{"formula": "PdNi3Sn3", "sg": "Cm", "xc": "PBEsol+DMFT", "largest local d moment surviving at long times in the paramagnet [Bohr magnetons]": 0.071, "largest instantaneous d-electron local moment [Bohr magnetons]": 0.966, "effective mass enhancement": 1.247}
{"formula": "TaCo4Al5", "sg": "P4/mmm", "case": "(001) plane strained biaxially by -0.5%", "xc": "PBEsol+DMFT", "largest local d moment surviving at long times in the paramagnet [Bohr magnetons]": 0.177, "largest instantaneous d-electron local moment [Bohr magnetons]": 1.319, "effective mass enhancement": 1.328}
{"formula": "LaRuIrAsP", "sg": "Imm2", "xc": "PBEsol+DMFT", "largest local d moment surviving at long times in the paramagnet [Bohr magnetons]": 0.000, "largest instantaneous d-electron local moment [Bohr magnetons]": 1.451, "effective mass enhancement": 1.034}
{"formula": "Zr2Nb2C3", "sg": "C2/m", "xc": "PBEsol+DMFT", "largest local d moment surviving at long times in the paramagnet [Bohr magnetons]": 0.050, "largest instantaneous d-electron local moment [Bohr magnetons]": 1.669, "effective mass enhancement": 1.050}
{"formula": "NiPtCuAl5", "sg": "P4mm", "xc": "PBEsol+DMFT", "largest local d moment surviving at long times in the paramagnet [Bohr magnetons]": 0.030, "largest instantaneous d-electron local moment [Bohr magnetons]": 0.903, "effective mass enhancement": 1.026}
{"formula": "TiMnFePt", "sg": "Pmmm", "case": "ε_[001] = -2.4%, uniaxial", "xc": "PBEsol+DMFT", "largest local d moment surviving at long times in the paramagnet [Bohr magnetons]": 2.961, "largest instantaneous d-electron local moment [Bohr magnetons]": 3.265}
{"formula": "Ta2W3TiC6", "sg": "P4mm", "xc": "PBEsol+DMFT", "largest local d moment surviving at long times in the paramagnet [Bohr magnetons]": 0.054, "largest instantaneous d-electron local moment [Bohr magnetons]": 1.513, "effective mass enhancement": 1.012}
{"formula": "BaMoSe3", "sg": "Pm-3m", "xc": "PBEsol+DMFT", "largest local d moment surviving at long times in the paramagnet [Bohr magnetons]": 0.802, "largest instantaneous d-electron local moment [Bohr magnetons]": 1.994, "effective mass enhancement": 1.552}